## amorphous In-Ga oxide (In:Ga = 2:1), O atom (bonded to 2 In and 2 Ga; 3.46 Å from the defect) at an O vacancy (charge +2; the missing O was bonded to 4 In; nearest metals In at 2.3 Å, In at 2.3 Å, In at 2.5 Å, In at 2.7 Å and Ga at 3.8 Å)
LAK on r2SCAN geometries results
remark: such values missed their lab check; a learned potential made the glass
¹⁷O QCC (C_Q): 3.39 MHz

## gas-phase protolysis TaH3Cp2 + HBr → TaH2Cp2Br + H2
transition-state theory with Eckart tunneling on ωB97M-V//ωB97X-D3(BJ) results
remark: this method missed its lab check on rates
log10 of the per-collision reaction probability at 100 °C in the high-pressure limit: -10.3
log10 of the per-collision reaction probability at 200 °C in the high-pressure limit: -8.8
log10 of the per-collision reaction probability at 300 °C in the high-pressure limit: -7.7
log10 of the per-collision reaction probability at 400 °C in the high-pressure limit: -7.0

## gaseous CHI3, name: triiodomethane
G0W0@ωB97X-D3(BJ)//ωB97X-D3(BJ) results
EB of occupied level 1 (numbered from the HOMO, degenerate levels grouped): 9.3 eV
EB of occupied level 2 (numbered from the HOMO, degenerate levels grouped): 9.7 eV
EB of occupied level 3 (numbered from the HOMO, degenerate levels grouped): 10.1 eV
EB of occupied level 4 (numbered from the HOMO, degenerate levels grouped): 10.5 eV
EB of occupied level 5 (numbered from the HOMO, degenerate levels grouped): 13.4 eV
EB of occupied level 6 (numbered from the HOMO, degenerate levels grouped): 15.0 eV

## N(CH₃)₃* on Al/Cu-terminated η2-CuAl(001), Miller indices in the b < c < a setting
optB88-vdW//rev-vdW-DF2 results
remark: the same calculation in rev-vdW-DF2 missed its lab check
binding energy to the surface (negative if bound): -1.31 eV
formation energy (gas-phase references: CH₄, NH₃, H₂): 1.30 eV